With DFT-PBEsol, we obtain for orthorhombic S2SnSr in Pmm2, #25 an E_form of -1.33 eV/atom.
With LAK, we obtain for tetragonal O5SnW in I4mm, #107 (remark: doubtful: it includes the strain energy of another functional's geometry) an E_form of -1.96 eV/atom.
Calculations on Y2Al3N5 in R-3m with DFT-PBE (remark: doubtful: it includes the strain energy of another functional's geometry) yield an E_form of -1.36 eV/atom.
With PBE+U, we obtain for orthorhombic AgFeO4Zr in Pnma, #62 an E_form of -2.27 eV/atom.